DFT results

r²SCAN run on TaSe4 (C2/c), neutral Ar interstitial, 30-atom cell, Se-rich finished: ΔEf = 1.98 eV
r²SCAN run on Ni5GaBi (P4/mmm), neutral Bi-on-Ni antisite (12-fold site), 28-atom cell, from the pure elements finished: ΔEf = 3.55 eV
r²SCAN run on Ca7In3O2 (Cmmm), V_{In}^0 (next to 10 Ca and 2 In), 24-atom cell, from the pure elements finished: ΔEf = 2.52 eV
WC run on HfPdZn4 (P4/mmm), Pd_{Zn}^0 (13-fold site), 24-atom cell, from the pure elements (remark: doubtful: it includes the strain energy of another functional's geometry) finished: ΔEf = -1.00 eV
PBEsol run on C2N2Ti3V (Cm), v_{N}^0 (next to 5 Ti and 1 V), 32-atom cell, from the pure elements finished: ΔEf = 2.37 eV
optB88-vdW run on ZrReSe4 (P-1), neutral Re vacancy, 36-atom cell, from the pure elements (remark: doubtful: it includes the strain energy of another functional's geometry) finished: ΔEf = 2.46 eV
PBEsol run on CaIrMg4 (Pmma), Ir_{Mg}^0 (site 1 of 3), 24-atom cell, from the pure elements finished: ΔEf = 0.59 eV
HSE06 run on GaGe4La2Ni3 (P-4m2), Ga_{La}^0, 30-atom cell, from the pure elements (remark: doubtful: it includes the strain energy of another functional's geometry) finished: ΔEf = 3.83 eV
HSE06 run on Au3Ga2Y (P-1), V_{Ga}^0 (next to 5 Au), 24-atom cell, from the pure elements (remark: doubtful: it includes the strain energy of another functional's geometry) finished: ΔEf = 1.19 eV
MACE-MPA-0 (machine-learned potential) run on Ge6SSnTe6 (Cm), O_{i}^0, 42-atom cell, from the pure elements finished: ΔEf = -1.63 eV
r²SCAN run on CMgScY2 (P4/mmm), V_{Y}^0, 30-atom cell, from the pure elements finished: ΔEf = 3.75 eV
PET-OMat-S (machine-learned potential) run on Ir4Sc3Ti (P4/mmm), V_{Ir}^0 (next to 6 Ir, 4 Sc and 4 Ti), 32-atom cell, from the pure elements finished: ΔEf = 2.10 eV